formula	case	theory	remark	thermochemical threshold energy at 0 K [eV]
reaction RuH2(PF3)2(g) + e⁻ → RuH(PF3)2(g) + H⁻(g)	-	ωB97M-V//ωB97X-D3(BJ)	not checked against measurements	2.24
gas-phase dissociative electron attachment e⁻ + SnMe3(OiPr) → SnMe2(OiPr) + CH3⁻	-	r²SCAN-D4//ωB97X-D3(BJ)	not checked against measurements	2.73
the gas-phase ion-pair formation e⁻ + Nb(NtBu)Br3 → Nb(NtBu)Br2⁺ + Br⁻ + e⁻	-	ωB97M-V//ωB97X-D3(BJ)	not checked against measurements	8.12
gas-phase ion-pair formation e⁻ + tBuCl → tBu⁺ + Cl⁻ + e⁻	parent molecule: tert-butyl chloride	r²SCAN-D4//ωB97X-D3(BJ)	not checked against measurements	6.59
dissociative ionization of gaseous BCl2Br into BClBr + Cl⁺ + 2 e⁻ by electron impact	-	PBE0-D3(BJ)//ωB97X-D3(BJ)	not checked against measurements	17.96
formation of the Ge(NH2)⁺/F⁻ ion pair in electron collisions with free GeF(NH2) molecules	-	PBE0-D3(BJ)//ωB97X-D3(BJ)	not checked against measurements	9.04
the gas-phase dissociative electron attachment e⁻ + C2H5Cl → CH2ClCH2⁻ (as loosely held pieces) + H	parent molecule: chloroethane	CCSD(T)//ωB97X-D3(BJ)	not checked against measurements	1.30
gas-phase dissociative ionization e⁻ + AlMe2(OAc) → AlMe2⁺ + OAc + 2 e⁻	-	r²SCAN-D4//ωB97X-D3(BJ)	not checked against measurements	11.87
the gas-phase ion-pair formation e⁻ + CoI → Co⁺ + I⁻ + e⁻	-	ωB97M-V//ωB97X-D3(BJ)	not checked against measurements	7.26
gas-phase electron-impact dissociative ionization e + ClNO2 → NO2⁺ + Cl + 2e	-	ωB97M-V//ωB97X-D3(BJ)	not checked against measurements	11.11
gas-phase dissociative electron attachment e⁻ + GaMe(OAc) → GaMe + OAc⁻	-	ωB97M-V//ωB97X-D3(BJ)	not checked against measurements	-0.13
gas-phase dissociative electron attachment e⁻ + Ta(NtBu)F3 → TaF3⁻ + NtBu	-	PBE0-D3(BJ)//ωB97X-D3(BJ)	not checked against measurements	5.12